Simulation summary

| crystal | symmetry | case | method | remark | result |
|---|---|---|---|---|---|
| NiCl2* → NiCl* + Cl* elementary reaction on Si-terminated NiSi2 ((111) facet) with an Cl precoverage of 8.7 per nm² | - | 1.15 nm² cell | harmonic transition-state theory on optB88-vdW//rev-vdW-DF2 | the same calculation in rev-vdW-DF2 missed its lab check on clean surfaces' barriers; the saddle has no imaginary mode on a rigid slab; the surface itself rearranges; any barrier to entering the layer is left out | log10 γ (reaction probability per gas-phase collision with the surface, no blocking by the layer, 300 °C) -3.3 |
| gaseous IrHCl | - | name: chlorohydridoiridium | binary-encounter-Bethe (BEB) theory on G0W0 levels//ωB97X-D3(BJ) | not checked against measurements | total ionisation cross section σ_ion for 70 eV electrons 11.3 Å²; total ionisation cross section σ_ion for 100 eV electrons 10.9 Å²; total ionisation cross section σ_ion for 200 eV electrons 8.49 Å²; total ionisation cross section σ_ion for 500 eV electrons 4.95 Å²; total ionisation cross section σ_ion for 1000 eV electrons 2.99 Å² |
| MoI4 on Mo(110) with 14.3 preadsorbed Al atoms per nm² | - | 1.12 nm² cell | rev-vdW-DF2 | this method missed its lab check on clean surfaces | adsorption energy E_ads (negative = bound) -4.53 eV |
| monoclinic ZrO2 | - | F–Ga complex (F_i–Ga_Zr), charge -1, spin 1/2, about C1 symmetry, nucleus: O with 1 O at 2.07 Å and 3 Zr at 2.09 to 2.17 Å, 2.07 Å from the atom with the most spin | DD-PBE0 on HSE06 geometries | this charge is never the stable one | isotropic hyperfine parameter a for ¹⁷O -50.0 MHz; electron–nuclear dipolar coupling constant T for ¹⁷O (A∥ = A_iso + 2T) -59.3 MHz; ¹⁷O quadrupolar coupling constant CQ -3.93 MHz; spin density integrated over the atom's Voronoi cell 0.354 electrons |
| H loss from SiH3CH3* to give SiH2CH3* and H* on the Si-terminated (110) facet of Mo3Si already carrying 7.4 Br adatoms per nm² | - | 1.35 nm² cell | harmonic transition-state theory on RPBE//rev-vdW-DF2 | the layer rearranges into a higher form than its reference, and a lower one may exist; the reactant is unbound in this method, so this means little | log₁₀ of the forward rate constant kf (s⁻¹) at 200 °C -8.1; log₁₀ of the forward rate constant kf (s⁻¹) at 300 °C -4.8; log₁₀ of the forward rate constant kf (s⁻¹) at 400 °C -2.5 |
| a bilayer of HfSSe (S-Hf-Se from the bottom) on HfS2 in AbC BcA stacking | - | sites lettered from the bottom, anions in capitals, strained to a common lattice | rev-vdW-DF2 | not checked against measurements; sensitive to the choice of valence shells | relative stacking energy (AbC AbC taken as zero) 26.33 meV per unit cell; van der Waals gap (distance between facing atomic planes) 3.093 Å |
| diffusion of the interstitial N along the coincidence interface of Si-terminated NiSi2(111) with Si-terminated 3C-SiC(111) | - | matched at 9:13 surface cells, rotated by 13.9°, SiC strained by 2.9% and 2.9% | DFT (PBEsol) | the same calculation in r2SCAN missed its lab check; an idealized interface | activation energy for migration along [-101] 1.72 eV; activation energy for migration along [1-21] 1.72 eV; minimum migration barrier over directions, relative to the bulk value 1.36 eV; migration barrier in the easiest direction minus the bulk's, plus the segregation energy -0.36 eV |
| amorphous indium gallium oxide with an atomic In:Ga ratio of 1:1 | - | O atom (bonded to 2 In and 1 Ga; 3.55 Å from the defect) at interstitial H (charge +1; as a hydroxyl; nearest metals In at 2.6 Å, In at 2.6 Å, In at 3.0 Å, In at 3.4 Å and In at 3.4 Å) | HSE06 on r²SCAN geometries | such values missed their lab check; a learned potential made the glass; the sign means little, as η is near 1 | C_Q(¹⁷O) -2.73 MHz |
| MgZnO2 | Pmc21 | Rh on Mg's site, an ordered alloy | DD-RSH-CAM | less sure for a partly filled d or f shell; the host's gap may be too wide | (0/1-) acceptor level above the valence band 5.60 eV; (0/1-) acceptor level below the conduction band 0.13 eV |
| adsorbate-free β-Si3N4(10-10) | - | surface N atom (bonded to 3 Si; 2.0 Å below the adsorbate-free surface's top heavy atom) beside reacted aniline (split into C6H6N (on Si) and H (on N)), coverage 0.76 per nm² | PBEsol ΔSCF on r²SCAN+rVV10 geometries | its lab check passed, but had no case like this; other products may be lower | BE(N 1s) relative to E_vac of the surface prior to adsorption (single-line experimental calibration) 403.00 eV; ΔBE(N 1s) vs. the substrate peak -0.66 eV |
| rs-GaN with 16.7 cation% Be and 16.7 cation% Si | - | stress-free, one quasi-random Ga32Be8Si8N48 cell | r²SCAN+rVV10 | - | effective coordination number of nitrogen 4.5; mean bond length around N 1.962 Å |
| gaseous TiF2Cl2 | - | name: dichlorodifluorotitanium | G0W0@ωB97X-D3(BJ)//ωB97X-D3(BJ) | not checked against measurements | electron binding energy of occupied level 7, numbered downward from the highest with degenerate levels taken together 15.6 eV; electron binding energy of occupied level 8, numbered downward from the highest with degenerate levels taken together 16.2 eV; electron binding energy of occupied level 9, numbered downward from the highest with degenerate levels taken together 16.8 eV; electron binding energy of occupied level 10, numbered downward from the highest with degenerate levels taken together 25.1 eV; electron binding energy of occupied level 11, numbered downward from the highest with degenerate levels taken together 36.6 eV |
| decomposition of SiCl2I* into SiClI* and Cl* over the Mo/Si-terminated (110) facet of MoSi2 in its tetragonal phase | - | - | harmonic transition-state theory on rev-vdW-DF2 | this method missed its lab check on barriers | log10(k_rev/s⁻¹) at 300 °C, per site at unit coverages 9.8 |
| displacement of 3 H2O from aqueous [Cd(C3H2O4)(H2O)6] by C3H2O4²⁻ to form [Cd(C3H2O4)2(H2O)3]²⁻ | - | ligand, in any protonation state: malonate | PBE0-D3(BJ)/SMD//B3LYP-D4 with 12 explicit outer waters | the same calculation in ωB97M-V/SMD missed its lab check; the method's mean absolute error on like measurements is 3.3 log units; a structure keeps a stray imaginary mode | log10 of the association constant at 25 °C 2.8 |
| the reaction Si3H8* → SiH3SiHSiH3* + H* on Si-terminated C54-TiSi2(111) precovered with 3.9 (Cp) per nm² | - | 1.82 nm² cell | optB88-vdW//rev-vdW-DF2 | the same calculation in rev-vdW-DF2 missed its lab check on clean surfaces' barriers; it may split as it lands; the layer has a lower arrangement that the search missed; the surface itself rearranges; the layer rearranges into a higher form than its reference, and a lower one may exist; the barrier may be too low, as DFT didn't follow the whole path | energy barrier for the surface reaction from the adsorbed initial state 2.11 eV |
| the reaction SiI2CH2CHCH2* → SiICH2CHCH2* + I* on Co/Si-terminated CoSi2(110) | - | - | rev-vdW-DF2 | - | r(Si···I) of the scissile bond in the transition structure 2.87 Å; magnitude of the TS imaginary frequency with the slab atoms held fixed 25 1/cm; Q_ads^TS (Bader, net) -1.16 e; change in forward activation energy on including zero-point energy -0.01 eV |
| amorphous form of Ga2O3 | - | Ga atom (bonded to 5 O; 2.94 Å from the defect) at an O vacancy holding one H (charge +1; as H on metal; the missing O was bonded to 3 Ga; nearest metals Ga at 1.9 Å, Ga at 2.2 Å, Ga at 2.6 Å, Ga at 2.7 Å and Ga at 2.9 Å) | r2SCAN meta-GGA | such values missed their lab check; a learned potential made the glass | ⁷¹Ga quadrupolar coupling constant C_Q 16.9 MHz; η (EFG) 0.61 |
| amorphous gallium zinc oxide with an atomic Ga:Zn ratio of 1:1 | - | Ga atom (bonded to 4 O; 3.05 Å from the defect) at interstitial H (charge -1; as H on metal; nearest metals Zn at 1.7 Å, Zn at 1.8 Å, Ga at 3.0 Å, Ga at 3.1 Å and Ga at 3.1 Å) | r2SCAN meta-GGA | not checked against measurements; a learned potential made the glass; usually not the lowest form at this charge; without the cell's charged background, about 0.2 eV higher per unit of positive charge; with the core hole its sign may differ | initial-state Ga 1s core-level shift (CLS) from the mean Ga binding energy in the defect-free film -0.29 eV; initial-state Ga 1s core-level binding energy shift relative to the same atom in the defect-free structure -0.27 eV |
| hexagonal BN | - | Mg–Mg complex (Mg_B–Mg_B), at the measured lattice, charge -1, spin 1/2, about C1 symmetry, nucleus: N with 3 B at 1.42 to 1.47 Å, 2.45 Å from the atom with the most spin | DD-PBE0 on HSE06 geometries | this charge is never the stable one | a_iso(¹⁴N) 9.50 MHz; ¹⁴N anisotropic hyperfine constant b (A∥ = a + 2b) 2.04 MHz; e²Qq/h (¹⁴N) 0.44 MHz; spin density integrated over the atom's Voronoi cell 0.029 electrons |
| cyclo-CH(SiI3)CHCHCHCH adsorbed on the Si/Ti-terminated Ti5Si3(0001) surface | - | - | optB88-vdW//rev-vdW-DF2 | the same calculation in rev-vdW-DF2 missed its lab check; the program warned about an electronic state; some starts fell apart, so it may be short-lived | adsorption energy E_ads (negative = bound) -2.42 eV; ΔE_form (ref. HI(g), SiH4(g), CH4(g), H2(g)) 1.30 eV |
| wurtzite GaN | P63mc | Mn–Mg complex (Mn_Ga–Mg_Ga), charge -1, spin 2, about Cs symmetry | HSE06 hybrid DFT | - | total gallium spin population 0.10 electrons; total magnesium spin population 0.00 electrons; total manganese spin population 3.82 electrons; total nitrogen spin population 0.08 electrons |
| reaction H2O* → OH* + H* on Si-terminated IrSi(011) (axes b < a < c) precovered with 5.1 OH per nm² | - | 1.57 nm² cell | harmonic transition-state theory on optB88-vdW//rev-vdW-DF2 | the same calculation in rev-vdW-DF2 missed its lab check on clean surfaces' barriers; the layer rearranges into a higher form than its reference, and a lower one may exist | log10(k_rev/s⁻¹) at 300 °C, per site at unit coverages 4.9 |
| amorphous gallium zinc oxide with an atomic Ga:Zn ratio of 5:1 | - | Ga atom (bonded to 4 O; 3.52 Å from the defect) at an O vacancy (charge 0; the missing O was bonded to 3 Ga; nearest metals Ga at 1.5 Å, Ga at 1.5 Å, Ga at 2.4 Å, Ga at 2.9 Å and Ga at 3.3 Å) | LAK on r²SCAN geometries | such values missed their lab check; a learned potential made the glass | ⁷¹Ga quadrupolar coupling constant C_Q -12.5 MHz |
| H diffusion along the coincidence interface of Cu(111) with Ru(0001) | - | matched at 13:12 surface cells, rotated by 16.1°, Ru strained by -2.7% and -2.7% | DFT (PBEsol) | the same calculation in r2SCAN missed its lab check; an idealized interface | total activation energy for diffusion along [-101] 0.39 eV; total activation energy for diffusion along [1-21] 0.39 eV; activation energy in the easiest direction minus the bulk value -0.02 eV; activation energy of the triple product sδD_gb minus that of bulk diffusion (easiest direction) -0.36 eV |
| HfC | Fm-3m | Cd diffusion via vacancies, on C's site, paired with a vacancy of C | PBEsol on r²SCAN geometries | not checked against measurements; activation energies built on it missed their lab check | migration energy for three-dimensional diffusion 3.70 eV; highest saddle-point energy for solute jumps, relative to the most stable solute–vacancy pair 2.40 eV |
| (100) face of bare copper | - | ordered monolayer of the carboxylic acid C7HF5O2 (R-COOH → RCOO* + ½ H2, R = pentafluorophenyl), 2.63 molecules per nm², 1 per cell | rev-vdW-DF2 | this kind of calculation missed its lab check | film thickness from the topmost atom of the uncoated substrate to the topmost atom of the monolayer, ignoring hydrogen 5.6 Å |
| amorphous In-Ga-Zn oxide (In:Ga:Zn = 3:2:1) | - | Zn atom (bonded to 5 O; to 4 O without the defect; 2.27 Å from the defect) at interstitial H (charge +1; as a hydroxyl; nearest metals Zn at 2.3 Å, Ga at 2.4 Å, In at 2.6 Å, Ga at 3.0 Å and In at 3.0 Å) | HSE06 on r²SCAN geometries | such values missed their lab check; a learned potential made the glass | ⁶⁷Zn quadrupolar coupling constant C_Q -12.0 MHz |
| GaAs(110), with one OH on each top Ga and one H on each top As | - | C atom (in C2H6In; bonded to 3 H and In; one of 2 alike) of the adsorbed product of the step O-H* + InMe3 → O-InMe2* + CH4, coverage 0.74 per nm² | PBEsol ΔSCF on r²SCAN+rVV10 geometries | its lab check passed, but had no case like this; the surface is metastable, as it has a lower form; the product may have lower forms | BE(C 1s) relative to E_vac of the surface prior to adsorption (single-line experimental calibration) 288.31 eV |
| short-circuited Pt(111)/wurtzite AlN(0001)/Pt(111) capacitor | - | 8 cation planes thick, fcc Pt strained to fit the film, abrupt single-domain model, with 2/3 N added for each outermost cation at its top interface | RPBE on r²SCAN+rVV10 geometries | not checked against measurements; an electrode reconstructed | shift in the average of the top and bottom electron barriers on switching the polarization from down to up -0.25 eV; [E(P↑) − E(P↓)]/A -0.28 J m⁻² |
| a-InGaZnO (In:Ga:Zn = 1:1:2) | - | O atom (bonded to 2 In and 2 Zn; 3.03 Å from the defect) at an O vacancy (charge +2; the missing O was bonded to 2 In and 2 Zn; nearest metals Zn at 1.8 Å, In at 2.3 Å, In at 2.3 Å, Zn at 2.8 Å and Ga at 3.3 Å) | r2SCAN meta-GGA | such values missed their lab check; a learned potential made the glass | C_Q(¹⁷O) -2.64 MHz; η (EFG) 0.62 |
| diamond cubic Si | - | Cu–Ge complex (Cu_i–Ge_Si), charge 0, spin 1/2, about C2v symmetry, nucleus: Si with 4 Si at 2.36 Å, 4.71 Å from the atom with the most spin, mean of 2 alike | HSE06 hybrid DFT | probably depends on the cell's size | spin density integrated over the atom's Voronoi cell 0.004 electrons; integrated s spin density inside the atomic PAW sphere 0.003 electrons |
| layered hexagonal phase of AlN containing calcium at 16.7% and germanium at 16.7% of the cation sites, constrained to stay flat | - | stress-free, one quasi-random Al32Ca8Ge8N48 cell | r²SCAN+rVV10 | not checked against measurements | unit-cell parameter a 3.400 Å; c-axis length 4.341 Å |